{"compound": "O vacancy plus H close to the interface between orthorhombic-phase HfO2(100) and amorphous SiO2", "system": "0.7 Å beyond interface 1, inside orthorhombic HfO2", "method": "HSE", "remark": "one site in one model; the passivant doesn't stay bonded at the defect; its depth differs with its charge; this method missed its lab check", "isotropic hyperfine coupling constant A_iso of the 177Hf nucleus with the most spin density, charge state +2 [MHz]": 282.0}
{"compound": "O vacancy with added H near the interface of amorphous HfO2 on monolayer WS2", "system": "1.1 Å from interface 1 on the amorphous HfO2 side", "method": "HSE06+D3(BJ)", "remark": "one site in one model; the passivant doesn't stay bonded at the defect; this method missed its lab check", "isotropic hyperfine coupling constant A_iso of the 177Hf nucleus with the most spin density, charge state +2 [MHz]": 279.5}